[r2SCAN] Ca2CuAgTe2F2 in P-4m2: ΔE_mix vs. P4/nmm CaCuTeF and P4/nmm CaAgTeF = 23.84 meV per atom